DFT results

HSE06 on r²SCAN geometries run on a-In–Ga–Zn–O with cation ratio In:Ga:Zn = 3:1:2, O atom (bonded to 3 In and 1 Zn; to 2 In and 1 Zn without the defect; 3.31 Å from the defect) at interstitial H (charge +1; as a hydroxyl; nearest metals Zn at 2.2 Å, Ga at 2.5 Å, In at 2.6 Å, In at 2.9 Å and In at 2.9 Å) (remark: such values missed their lab check; a learned potential made the glass) finished: ¹⁷O QCC (C_Q) = 1.46 MHz
r²SCAN+rVV10 run on Ruddlesden-Popper Sr2TiO4 with 1 La for Sr and 1 Sc for Ti in 4 formula units, lowest arrangement found, stress-free, space group P1 (remark: not checked against measurements) finished: La effective coordination number = 7.1, maximum displacement of lanthanum atoms from their ideal sites = 0.15 Å, average Ti bond length = 1.951 Å, length of the shortest bond to any titanium atom = 1.897 Å, Ti effective coordination number = 5.8, maximum displacement of titanium atoms from their ideal sites = 0.07 Å
RPBE-D3//r²SCAN+rVV10 run on MeSO3H adsorbed on amorphous SiO2 with 2.1 OSiMe3 and 2.1 OH per nm², associative (non-dissociative) adsorption at 0.69 nm⁻² (remark: not checked against measurements; distant slab atoms move, so it may depend on the cell's size; one small patch, and a learned potential made the glass; the surface is metastable, as it has a lower form) finished: adsorption energy, negative when adsorption is favourable = -0.82 eV
DLPNO-CCSD(T)/CBS//B3LYP-D4 plus ωB97M-V/SMD solvation run on cleavage of the Si–C bond in Si(OSiH3)(OH)2-CH3, a molecular model of low-k organosilicate glass, by aqueous HF, microsolvated by 3 extra waters, 1 mol/L etchant, associative route, not the most favorable path found (remark: this method missed its lab check) finished: overall free-energy barrier ΔG‡ (25 °C, largest climb from the reactants or any earlier minimum) = 175.5 kJ mol⁻¹